aqueous cleavage of the Si-O bond of Si(OSi(OH)3)2(OH)-OSi(OH)3 (a cluster model of SiO2) by acid hydrolysis with H3O⁺, 1 M etchant, 3 more waters treated explicitly, associative channel by ωB97M-V/SMD//B3LYP-D4 (remark: this method missed its lab check; probably too high, as the hydronium must stay beside the bond) → in vacuo electronic energy contribution to the free energy of activation at 25 °C -67.1 kJ/mol, continuum solvation correction ΔΔG_solv to the free-energy barrier at 25 °C 80.1 kJ/mol, zero-point energy contribution to the Gibbs free energy of activation at 25 °C 12.7 kJ/mol, thermal enthalpy component of the free energy barrier at 25 °C -6.9 kJ/mol, entropy correction (-TΔS) to the Gibbs activation energy at 25 °C 74.1 kJ/mol